First-principles data

## Pd3Ag/Ru(0001) system at a strain of −1.5% and a temperature of 120 °C
RPBE harmonic vibrations results
C-O stretch of atop CO: 2044 cm⁻¹

## Ir3Sn/Ir(111) at +1% strain, 100 °C
RPBE harmonic vibrations results
C-O stretch of atop CO: 2025 cm⁻¹